Computed values

Q: What does DFT-PBEsol give for half-Heusler NbRuSb [F-43m] (biaxially strained by -1.2% in the (001) plane)?
A: The mean atomic volume is 18.9 A^3/atom.

Q: What does DFT-r2SCAN give for Cu<sub>3</sub>Ge<sub>2</sub>Ni<sub>4</sub> [P-3m1]?
A: The mean atomic volume is 11.4 A^3/atom.

Q: What does DFT-PBEsol give for Al<sub>2</sub>InP<sub>3</sub> [I-4m2] (remark: without LO-TO splitting)?
A: The highest phonon wavenumber at q = 0 (without LO–TO splitting) is 429 cm⁻¹.

Q: What does DFT-r2SCAN give for BaGa<sub>2</sub>PtZn [I-4m2]?
A: The density of states N(E) averaged over approximately E<sub>F</sub> ± 0.2 eV is 0.561 states/eV per atom, the Drude ħω_p (rms average over x, y and z) is 4.725 eV, the intraband plasma energy for polarisation parallel to the basal plane is 4.986 eV, the c-axis Drude plasma frequency is 4.152 eV, the orientation-averaged ρλ product is 15.89 10⁻¹⁶ Ω m² and the product of resistivity and electron mean free path in the ab plane is 13.78 10⁻¹⁶ Ω m².

Q: What does optB88-vdW give for Pt<sub>2</sub>S<sub>3</sub>Se [P-3m1] (remark: doubtful: it includes the strain energy of another functional's geometry)?
A: The formation energy from the elements is -0.46 eV atom⁻¹.

Task: estimate the DFT-r2SCAN result for Co<sub>3</sub>CuTi<sub>4</sub> [Pmmm] (+4.5% [100]/[010] shear strain) (remark: doubtful).
Answer: density of states N(E) averaged over approximately E<sub>F</sub> ± 0.2 eV 0.614 states/eV per atom, near-E<sub>F</sub> spin polarization 43.21 %, maximum local spin moment 1.463 μ_B, E<sub>strained</sub> − E<sub>unstrained</sub> 7.760 meV/atom and τ<sub>shear</sub> 4.046 GPa

Q: What does PET-MAD-S 1.6 (machine-learned potential) give for S<sub>2</sub>SeSn<sub>7</sub>Te<sub>4</sub> [R3m]?
A: The bulk elastic modulus is 28 GPa.

Task: estimate the PET-OMat-S (machine-learned potential) result for Ag<sub>2</sub>SSnTe<sub>3</sub>Zn [Cm].
Answer: mean atomic volume 30.5 A^3/atom